Calculated properties

## beta-Ga2O3 in C2/m, No. 12, aluminum–vacancy complex (AlGa–VO), on the Ga site with 6 O neighbours at a mean 2.00 Å and the O site with 4 Ga neighbours at a mean 2.01 Å, net spin 0 μB at charge +2 and 1 μB at charge +1, in a metastable form at charge +1
HISS results
remark: one charge is never the lowest (negative U); it has rearranged away from the named sites; the pair isn't bound at some charges; such values missed their lab check
vertical photoionization energy for electron emission from charge state +1: 1.94 eV

## monoclinic HfO2, sulfur–vacancy complex (SO–VO), on the O site with 3 Hf neighbours at a mean 2.08 Å and the O site with 3 Hf neighbours at a mean 2.08 Å, net spin 1 μB at charge -1 and 0 μB at charge -2
HSE06 results
remark: it has rearranged away from the named sites; one charge is never the lowest (negative U); such energies were too low in their lab check
vertical photoionization energy for electron emission from charge state -2: 1.12 eV